Simulation summary

| crystal | symmetry | system | method | remark | result | experimental value |
|---|---|---|---|---|---|---|
| KNaO₄Zn₃ | Cm | biaxial ε_∥ = +2.25%, (001) plane | MACE-MPA-0 (machine-learned potential) | - | volume 14.4 Å³ per atom | - |
| MgZnSnO4 | Cm | - | HSE06 | - | onset of strong absorption (10 per μm) 4.840 eV; reflectance at 589 nm 8.106 %; refractive index at 589 nm 1.796; extinction coefficient at 589 nm 0.000; refractive index at 193 nm 1.964; extinction coefficient at 193 nm 0.323 | - |
| Ni₄O₈SiSn | F4̄3m | tetrahedral magnetic structure | PBEsol | - | largest spin moment on one atom 1.528 μB; energy relative to the parallel start 15.73 meV per Ni atom | - |
| Al₄PtRh₃ | Im3̄m | - | PBEsol | - | formation energy -1.04 eV per atom | - |
| Hg2STe | I-42d | - | LDA | - | elastic Debye temperature 149.1 K | - |
| CdHg2Zn2S5 | C2221 | on the lattice of MgHg2Zn2S5 | PBEsol | - | theoretical smallest direct gap 0.510 eV | - |
| PtTe5 | Cmmm | - | HSE06 | - | theoretical band gap 0.00 eV | - |
| CoPt₄ | I4/mmm | nonmagnetic calculation | LDA | doubtful: it includes the strain energy of another functional's geometry | energy relative to the ferromagnetic start 200.4 meV per Co atom | - |
| Zr4HfSiN2 | P-6m2 | on the lattice of Ti4HfSiN2 | PBEsol | - | density of states within about 0.2 eV of the Fermi level 0.480 states/eV per atom; shear modulus (Hill average) 97.86 GPa; Young's modulus (Hill average) 265.7 GPa; elastic constant C11 424.9 GPa; elastic constant C12 267.9 GPa; elastic constant C13 231.7 GPa | - |
| EuGe2-type BaSi₂ | - | -1.6% uniaxial deformation along [112̄0] | HSE06 | - | theoretical band gap 0.00 eV | unstrained BaSi2 (orthorhombic, BaSi2 type, Pnma): band gap 1.3 eV (300 K, indirect; one of two listed values) |
| AgPbY | P6₃/mmc | - | LDA | - | density of states within about 0.2 eV of the Fermi level 0.501 states/eV per atom | - |
| Au₄Cs₆KP₄Rb | Cm | - | HSE06 | - | electron effective mass 0.37 electron masses | - |
| Ti3Ru | Fm-3m | at 7.5 GPa | PET-OMat-S (machine-learned potential) | - | volume 14.9 Å³ per atom | - |
| FeCo3Au3 | R3m | - | EAM (force field) | - | bulk modulus 167 GPa | - |
| ScTi2VO6 | R3 | R3 order with 25% unlike pairs | r2SCAN | - | lattice constant a 5.150 Å; lattice constant c 14.12 Å; density 4.419 g/cm³; mean distance to the nearest neighbour 1.982 Å | - |
| PtCoO2 | R-3m | -2% uniaxial strain along [1-100] | MACE-MPA-0 (machine-learned potential) | - | volume 10.8 Å³ per atom | - |